Within r2SCAN on a learned potential's paths, Sn_{i} migration in Sn3GeO5 [P21] (ion charge: 2, path: the easiest) is found to have an E_m of 0.31 eV.
Barium vacancy hopping in BaMo3O10 (barium trimolybdate) [P21/c] (ion charge: 2, path: the easiest) was studied in r2SCAN on a learned potential's paths, where its E_m equals 2.09 eV.
Within HSE06 on a learned potential's paths, lanthanum vacancy hopping in La2Te4O11 [C2/c] (ion charge: 3, path: the easiest) is found to have an E_m of 1.80 eV.
Within DFT-HSE06, Ge_{i} migration in ZnSe (zinc(II) selenide) (doubly positive) (remark: this method missed its lab check) is found to have a migration energy for three-dimensional diffusion of 0.86 eV.
Diffusion of the N_{Si}-V_{Si} complex in Si (silicon) (singly negative, unpaired electrons: 2) was studied in RPA+ on HSE06's orbitals (remark: The program warned of gap_may_close and lost_moment; this method missed its lab check), where its migration energy for three-dimensional diffusion equals 3.11 eV.
Within RPA+ on HSE06's orbitals, Cl migration by the vacancy mechanism in KCl (rock-salt, charge +1) is found to have a migration barrier for a nearest-neighbor hop of 4.45 Å of 0.73 eV.
Mg_{i} migration in zinc-blende boron nitride (doubly positive) was studied in DFT-r2SCAN (remark: this method missed its lab check), where its migration energy for three-dimensional diffusion equals 1.29 eV.
Within r2SCAN on a learned potential's paths, silver vacancy hopping in 3R-silver indium oxide (ion charge: 1, path: the easiest) is found to have an E_m of 0.46 eV.